pyrochlore Cu2Hg2SF6 by r2SCAN => formation energy -1.51 eV per atom
ZrNBr [Pmmn] by r²SCAN+rVV10 => formation energy -1.91 eV per atom
Rh2 Te2 V1 [Pbam, No. 55] by r²SCAN+rVV10 => formation energy -0.37 eV per atom
Au3 P7 Sn1 [P21/m, No. 11] by r2SCAN => formation energy -0.14 eV per atom
Mo2 O6 Sc1 [P21/c, No. 14] by r²SCAN+rVV10 => formation energy -2.62 eV per atom
Ni1 Sc4 Te1 [P21/m, No. 11] by r2SCAN => formation energy -0.62 eV per atom
As2 Li4 O7 [P-1, No. 2] by HSE06 => formation energy -1.86 eV per atom
Zr18B [R-3m] by r2SCAN => formation energy -0.02 eV per atom
EuLu2O4 [Pnma] by r2SCAN => formation energy -3.62 eV per atom
Nb2Mo2C3 [C2/m] by r2SCAN => formation energy -0.39 eV per atom
Na1 Te4 Y1 [P4/nbm, No. 125] by r2SCAN => formation energy -1.02 eV per atom
Ag7 Al8 Cd16 Li1 S32 [I-42m, No. 121] by r²SCANh => formation energy -0.93 eV per atom
Al1 Cl8 Ta1 [Cmcm, No. 63] by r²SCAN+rVV10 => formation energy -1.71 eV per atom
ordered Rb0.25Na0.75Ag2 [R3m, No. 160] by r2SCAN => formation energy -0.01 eV per atom
Ca1 Mg8 O32 P8 Sr3 [P-3, No. 147] by PBE0 => formation energy -2.84 eV per atom
Mg1 Se4 Sm2 [Fd-3m, No. 227] by r²SCAN+rVV10 => formation energy -1.95 eV per atom
Cd5 O1 S4 [I-4, No. 82] by r²SCAN+D4 => formation energy -0.86 eV per atom
Na3Mg2SbS6 [C2/m] by r2SCAN => formation energy -1.21 eV per atom
Ag3 Pd2 [R-3m, No. 166] by r2SCAN => formation energy -0.07 eV per atom
Sb1 Ta24 W7 [Fmmm, No. 69] by r2SCAN => formation energy -0.05 eV per atom
ordered Ba0.875Sr0.125O2 [I-42m, No. 121] by PBE0 => formation energy -1.93 eV per atom
Ag3 O4 Sb1 [P4122, No. 91], no spin by HSE06 => formation energy -0.64 eV per atom
Mg3WN4 [Pmn21] by r2SCAN => formation energy -1.08 eV per atom
As1 Mg2 P3 Si2 [C2, No. 5] by HSE06 => formation energy -0.47 eV per atom